Simulation summary

Formula	Case	Functional	Remark	Surface-normal component of the infrared intensity per cell [km/mol]
α-quartz SiO2(10-10) with 7.6 vicinal silanols per nm²	band of the Si-O stretch of O bonded to Hf and Si (mixed with the bend of OH bonded to Hf and Si; one mode per cell) at the reacting site after the step O-H* + HfCl4 → O-HfCl3* + HCl, 1.3 nm² cell	DFT (PBEsol)	not checked against measurements; the product may have lower forms	160
β-Si3N4(0001) functionalized with NH2 at 6.0/nm² and NH at 6.0/nm²	band of the rock of BH2 bonded to B and N (one mode per cell) at the reacting site after the step N-H* + B2H6 → N-B2H5* + H2, 1.5 nm² cell	DFT (PBEsol)	not checked against measurements; the product may have lower forms	0.0
otherwise H-passivated Si(001)-(2×1) surface	band of the Si-Si stretch of SiH3 bonded to Si (mixed with the motion of the slab's own bonds; one mode per cell) at the reacting site after the step SiH3Cl(g) → SiH3* + Cl* (at the two atoms of one dimer (bare Si and bare Si)), 2.4 nm² cell	DFT (PBEsol)	not checked against measurements; the product may have lower forms	0.1